First-principles data

Q: What does r2SCAN+rVV10 give for the Hf₂SnSb₃ (1 0 0) surface (P4̄m2) (remark: perhaps lowered by a distortion)?
A: The specific surface energy is 1.11 J m-2.

Task: estimate the r²SCAN result for the SrMg₈Zn₄ (2 1 1) surface (I4/mmm).
Answer: specific surface energy 0.86 J m-2

Task: estimate the r2SCAN+D4 result for the BiSbS₃ (1 0 0) surface (Pnma).
Answer: specific surface energy 0.25 J m-2

Q: What does r²SCAN give for the (2-10) surface of Zr15WO32 (P1)?
A: The specific surface energy is 1.27 J m-2.

Task: estimate the r²SCAN result for the Ti₄GaN₂ (1 3 1) surface (Cmcm).
Answer: specific surface energy 2.13 J m-2

Task: estimate the rev-vdW-DF2 result for the rhombohedral antimony (0001) surface (R3̄m).
Answer: specific surface energy 0.31 J m-2

Task: estimate the r²SCAN result for the TiCoNi₂ (1 0 0) surface (P4/mmm).
Answer: specific surface energy 2.65 J m-2

Q: What does r²SCAN give for the YAg₈Ga₇O₁₆ (1̄ 1 1) surface (P1) (remark: may be polar)?
A: The specific surface energy is 0.85 J m-2.

Q: What does r²SCAN give for the CdZn₇Te₈O₃₂ (0 0 1) surface (C2)?
A: The specific surface energy is 0.93 J m-2.

Q: What does r2SCAN+U+rVV10 give for the CuMg₉O₁₀ (3 0 1̄) surface (C2/m)?
A: The specific surface energy is 1.22 J m-2.

Q: What does r²SCAN give for the KPtGe₂ (0 1 0) surface (Cmcm)?
A: The specific surface energy is 0.34 J m-2.

Q: What does r²SCAN give for the (31-1) surface of Sc2Ta2C3 (C2/m)?
A: The specific surface energy is 1.78 J m-2.